Simulation summary

Crystal & System & Functional & Remark & Rh 3d5/2 BE (vs. E$_{F}$, one-point calibration to experiment) [eV] & Rh 3d5/2 BE shift from the substrate signal [eV] \\
\hline
bare Rh(111) & surface Rh atom (bonded to 9 Rh, and to C of the adsorbate; level with the adsorbate-free surface's top heavy atom; one of 3 alike) beside reacted ZnMe2 (split into CH3Zn (on Rh) and CH3 (on Rh)), coverage 1.01 per nm² & PBEsol ΔSCF on r2SCAN+rVV10 geometries & its lab check passed, but had no case like this; other products may be lower & 306.95 & -0.27 \\